N5 Na1 Ta3 in No. 63 was studied in r²SCAN, where its enthalpy of formation equals -1.18 eV/atom.

Within r²SCAN, Ag1 Ga1 Mg2 S4 in No. 121 is found to have a CBM effective mass of 0.25 m_0.

a (1 1 0)-oriented Dy2 Pd1 Tb1 surface in No. 62 was studied in PBEsol, where its workfunction equals 3.38 eV.

a (1 1 0)-oriented As24 N8 Os1 Sn16 Zn15 surface in No. 1 was studied in r²SCAN (remark: perhaps lowered by a distortion), where its surface energy γ equals 0.65 J m-2.

The (0001) surface of Ta2N in P-31m was studied in r²SCAN+rVV10, where its workfunction equals 4.93 eV.

Within r²SCAN+rVV10, Pt3Bi4S2 in P31m is found to have a crystal density of 11.56 g/cc, an energy above the convex hull of competing phases of 125 meV atom⁻¹, a cohesive energy E_c of 4.10 eV/atom and an electronic DOS g(E_F) of 0.32 per eV per atom.

a (101̄2)-oriented Hf2 N3 Sc1 surface in No. 164 was studied in RPBE, where its CO adsorption energy (RPBE) equals -0.61 eV.

Within G0W0 with the Bethe-Salpeter equation (from r²SCAN), O7 Se1 Te2 in No. 31 is found to have a lowest direct exciton energy (G0W0+BSE) of 4.64 eV and a calculated excitonic binding energy entering the optical bandgap of 0.66 eV.